## Cu1 La2 Pt4 Sn3 (P-4m2)
r²SCAN results
electric field gradient V<sub>zz</sub> at La: -3.16 ×10²¹ V/m²
asymmetry parameter η of the La EFG tensor: 0.33
magnitude of C<sub>Q</sub>(La): 15.7 MHz
highest-frequency La NQR line: 3.34 MHz
electric field gradient V<sub>zz</sub> at Cu: 2.63 ×10²¹ V/m²
asymmetry parameter η of the Cu EFG tensor: 0.00

## Rb2Au2ZrSe4 (C222)
r2SCAN+rVV10 results
electron effective mass for density of states calculations: 0.27 m_e
effective DOS N<sub>c</sub> (T = 300 K): 3.4e+18 per cm³
spacing of the two lowest CBs: 1.21 eV
hole effective mass: 0.77 m_e
m*<sub>DOS</sub>,h: 2.2 m_e
N<sub>v</sub> at 300 K: 8.4e+19 per cm³

## Al4 Co5 Fe1 (P4/mmm)
r²SCAN results
density of states at the Fermi level: 0.22 per eV per atom

## MnRuSn4 (I422)
r²SCAN results
mean atomic volume: 20.0 A^3/atom

## ordered W<sub>0.75</sub>Mo<sub>0.25</sub> (P4/mmm)
r²SCAN results
CIE 1976 lightness: 79
CIE a*: -1
b*: 2
CIE 1976 a,b chroma: 3

## Ba3 Co4 O12 Sr1 (Pm)
r2SCAN+U results
electron effective mass for density of states calculations: 19 m_e
effective DOS N<sub>c</sub> (T = 300 K): 2.1e+21 per cm³
spacing of the two lowest conduction bands in the spin channel of the CBM: 0.01 eV
hole effective mass: 3.7 m_e
m*<sub>DOS</sub>,h: 5.0 m_e
N<sub>v</sub> at 300 K: 2.8e+20 per cm³

## arsenic dioxide (AsO<sub>2</sub>) (P-1)
r2SCAN+rVV10 results
energy above the hull (EAH): 21 meV atom⁻¹
crystal binding energy relative to isolated atoms: 4.18 eV atom⁻¹
crystal density: 4.50 g/cc

## Ag1 Cr1 O6 Se2 (Pna2<sub>1</sub>)
r2SCAN+U results
total magnetic moment per atom: 0.00 μB per atom